Calculated properties

Re3Al2Si4 (C2) by PBEsol => E_form -0.39 eV atom⁻¹
Sr2HfAlO6 (Fm-3m) by r²SCAN => E_form -3.24 eV atom⁻¹
Y2H2Te3Se (Pm) by PET-OMAD-S+D3(BJ) (machine-learned potential) (remark: doubtful: it relaxed to a cell whose proportions differ from the given one's by over 8%) => E_form -0.85 eV atom⁻¹
Sc3HfSb2C2 (P3m1) by PBEsol => E_form -0.82 eV atom⁻¹
CuHg2AlSe4 (I-42m) by r²SCAN => E_form -0.49 eV atom⁻¹
ordered K0.5Na0.5SrBr3 (R3) by PBEsol => E_form -2.05 eV atom⁻¹
PdZr2 (I4/mcm) by PET-MAD-S 1.6 (machine-learned potential) => E_form -0.48 eV atom⁻¹
Bi2PS (R-3m) by HSE06 => E_form 0.04 eV atom⁻¹
Ba2HgAuAs2 (P-6m2) by LDA => E_form -0.82 eV atom⁻¹
cubic inverse perovskite Ba3SnN by HSE06 (remark: doubtful: it includes the strain energy of another functional's geometry) => E_form -0.51 eV atom⁻¹
FePt2Ni (P4/mmm) by LDA => E_form -0.14 eV atom⁻¹
Cu2CdGeS3Se (Cm) by r²SCAN => E_form -0.51 eV atom⁻¹
ordered Hg0.75Zn0.25S (I-42m) by HSE06 => E_form -0.39 eV atom⁻¹
CaCu4P2 (R-3m) by AM05 => E_form -0.45 eV atom⁻¹
MgAgS2O6 (C2/m) by SevenNet-l3i5 (machine-learned potential) => E_form -1.38 eV atom⁻¹
Mn2WSi (Ama2) by PBEsol => E_form -0.23 eV atom⁻¹